First-principles data

rhombohedral Ga₃AlP₃As(112̄0) slab [R3m], t_film = 9.7 Å by PBE → computed energy gap 0.87 eV
YTaMo4 [F-43m] by PBEsol → N(E) within ~0.4 eV of EF 0.619 states/eV per atom